CdHg₃S₂Te₃Zn (Pm, No. 6) was studied in SG4, where its energy of mixing from Cd2Hg3S2Te3 and Zn2Hg3S2Te3 in the R3m structure equals -1.631 meV/atom.